First-principles data

With RPBE ΔSCF on r2SCAN+rVV10 geometries, we obtain for a Mo atom (in Cl2Mo; bonded to 2 Cl, and to 4 Mo of the surface) of the adsorbed product of the step MoCl3* → MoCl2* + Cl* (earlier: MoCl5 dissociates at its bond to Cl, then the fragment gives Cl to the face) on adsorbate-free Mo(110) (coverage 0.89 × 10¹⁴ cm⁻²) (remark: its lab check passed, but had no case like this; the product may have lower forms; less sure for a transition metal in a compound) a Mo 3d5/2 BE (vs. EF, one-point calibration to experiment) of 227.40 eV and a Mo 3d5/2 CLS relative to the substrate component of -0.49 eV.